{"compound": "(110) Na5InSe4 surface", "space_group": "Pbca", "method": "r2SCAN+rVV10", "E_surf [J/m^2]": 0.41}
{"compound": "BaSr3O4", "space_group": "R-3", "method": "DFT-r2SCAN", "volume [Å^3/atom]": 18.2}
{"compound": "stannite Cu2HgSiTe4", "space_group": "I-42m", "method": "r2SCAN+rVV10", "incompressibility [GPa]": 57}
{"compound": "CuGaSnTe4", "space_group": "I-4", "system": "temperature: 600, bands: hse06, carriers: electrons, doping: 19", "method": "phonons at Γ and the response to a field (r2SCAN)", "low-frequency dielectric constant used as input to AMSET": 14.4, "effective polar-optical-phonon (POP) energy [meV]": 19}
{"compound": "HgCd2SeS2", "space_group": "P3m1", "method": "r2SCAN+rVV10", "incompressibility [GPa]": 59}
{"compound": "ZnGaAs3", "space_group": "Pnn2", "method": "DFT-r2SCAN", "net spin moment [Bohr magnetons per atom]": 0.00}
{"compound": "ThRu2B2", "space_group": "Fddd", "method": "r2SCAN, from the Fermi surface", "mean plasma frequency [eV]": 3.44}
{"compound": "LuNi2B2C", "space_group": "I4/mmm", "system": "spin-orbit: if heavy", "method": "Eliashberg theory (on r2SCAN's linear response, with PBEsol's spin-orbit correction)", "ξ_clean (r²SCAN, incl. spin-orbit coupling correction, if any) [nm]": 11, "r2SCAN Fermi-surface spread of the superconducting gap Δ_k, including any spin-orbit correction [%]": 81, "λ⟨ω²⟩ (r2SCAN, with any SOC correction) [meV²]": 1652}